DFT results

DFT (PBEsol) predicts that Al(Ga) (5-fold site) in LaZnGa₃ intermetallic (I4mm, tetragonal) (substituted fraction x = 1/15) has a density of states within about 0.4 eV of the Fermi level of 0.272 states/eV per atom. DFT (PBEsol) predicts that Li3Zn5Ag6 (Amm2) (remark: doubtful: it relaxed to a cell whose proportions differ from the given one's by over 8%) has a density of states within about 0.4 eV of the Fermi level of 0.281 states/eV per atom and an energy of mixing from Li4Ag3 and Zn4Ag3 in the I4/mmm structure of -48.28 meV/atom. DFT-LDA gives a neutral Al-on-N antisite in Y9Al3N2 (P-3m1) (28-atom cell) a density of states within about 0.4 eV of the Fermi level of 0.691 states/eV per atom. BEEF-vdW gives Ta₃WMo₈ intermetallic (P1, triclinic) a density of states within about 0.4 eV of the Fermi level of 0.510 states/eV per atom. WC gives La₃CBi (Pm3̄m, cubic) a density of states within about 0.4 eV of the Fermi level of 0.770 states/eV per atom. HSE06 hybrid DFT gives P(C) in hafnium lead carbide MAX phase (substituted fraction x = 1/8) a density of states within about 0.4 eV of the Fermi level of 0.340 states/eV per atom. r2SCAN meta-GGA gives Teᵢ× in Hf₃PTe₃ (P2₁/m, monoclinic) (28-site supercell) a density of states within about 0.4 eV of the Fermi level of 0.347 states/eV per atom. r2SCAN+D3(BJ) gives Sc(Ta) in TaS₂ (tantalum(IV) sulfide) (R3̄m, rhombohedral) (x_Sc = 25%) a density of states within about 0.4 eV of the Fermi level of 0.305 states/eV per atom. DFT-LDA predicts that Va(Al)× in Ca₅Mg₄Al intermetallic (P4/mmm, tetragonal) (40-site supercell) has a density of states within about 0.4 eV of the Fermi level of 0.771 states/eV per atom. DFT (PBEsol) predicts that Se(As) (site 1 of 2) in MgHfAs₂ (magnesium hafnium arsenide) (R3m, rhombohedral) (substituted fraction x = 1/32) has a density of states within about 0.4 eV of the Fermi level of 0.266 states/eV per atom. PBEsol+SOC gives B(N) in delta-tungsten mononitride (x_B = 12.5%) a density of states within about 0.4 eV of the Fermi level of 0.450 states/eV per atom. r2SCAN+SOC gives BaAlGe (barium aluminum germanide) (P6₃/mmc, hexagonal) a density of states within about 0.4 eV of the Fermi level of 0.457 states/eV per atom. HSEsol gives a Br atom occupying an As lattice site in B8 aluminium arsenide (1-in-24 replacement) a density of states within about 0.4 eV of the Fermi level of 0.096 states/eV per atom. HSE06 hybrid DFT predicts that W(Hf) in Ti₃Hf₂C₂N₃ (R3̄m, rhombohedral) (substituted fraction x = 1/8) has a density of states within about 0.4 eV of the Fermi level of 0.257 states/eV per atom. HSE06 hybrid DFT gives TiPt₅P (titanium platinum phosphide) (P4/mmm, tetragonal) a density of states within about 0.4 eV of the Fermi level of 0.389 states/eV per atom. HSE06 hybrid DFT predicts that Ag(Pd) (next to 2 Mg, 4 Mn and 6 Pd) in MgMn₂Pd₅ intermetallic (C2/m, monoclinic) (substituted fraction x = 1/20) has a density of states within about 0.4 eV of the Fermi level of 0.237 states/eV per atom, a spin polarisation near the Fermi level of 0.85 %, a net spin moment of the cell of 0.106 μB and a largest spin moment on one atom of 4.437 μB. vdW-DF-cx gives a neutral Se vacancy in MoCu3Se4 (P-43m) (32-atom cell) (remark: doubtful: the average over energy may be far from the value at the Fermi level itself, and can even change the other way) a density of states within about 0.4 eV of the Fermi level of 0.594 states/eV per atom. HSE06 hybrid DFT predicts that Ta₄InSe₄S₄ (F4̄3m, cubic) has a density of states within about 0.4 eV of the Fermi level of 0.521 states/eV per atom. DFT (PBEsol) predicts that Tl(In) in Ir₃InB (iridium indium boride) (R3̄m, rhombohedral) (substituted fraction x = 1/7) has a density of states within about 0.4 eV of the Fermi level of 0.398 states/eV per atom. DFT-LDA gives GePTe3 (P21/m) a density of states within about 0.4 eV of the Fermi level of 0.471 states/eV per atom. DFT (PBEsol) gives Va(Zn)× (site 2 of 3) in Zr₄NbZn₅ intermetallic (P4/mmm, tetragonal) (40-site supercell) a density of states within about 0.4 eV of the Fermi level of 0.650 states/eV per atom. rMS-RPBEl predicts that Zr(Rh)× in ZrRhCuSi₂ (zirconium rhodium copper silicide) (I4̄m2, tetragonal) (25-site supercell) has a density of states within about 0.4 eV of the Fermi level of 0.454 states/eV per atom. DFT (PBEsol) predicts that Cu₂Cr₃AsS₈ (R3̄m, rhombohedral) has a density of states within about 0.4 eV of the Fermi level of 0.399 states/eV per atom, a spin polarisation near the Fermi level of 63.08 % and a largest spin moment on one atom of 2.434 μB. DFT-LDA gives As(Rh)× (12-fold site) in SrRh₆GeAs₃ (P6̄m2, hexagonal) (33-site supercell) a density of states within about 0.4 eV of the Fermi level of 0.479 states/eV per atom.